Simulation summary

Within HSE06, V(Si) in c-Si (charge -1, spin 1/2, about C2v symmetry, nucleus: Si with 4 Si at 2.36 to 2.38 Å, 4.05 Å from the atom with the most spin, mean of 2 alike) (remark: not the lowest state that a search found; the ground state is unsure) is found to have a spin density integrated over the atom's Voronoi cell of 0.032 electrons, a s-orbital spin population in the atom's PAW sphere of 0.003 electrons, a PAW-sphere p spin population of the atom of 0.011 electrons and a Nd↑ − Nd↓ in the atom's PAW sphere of 0.001 electrons.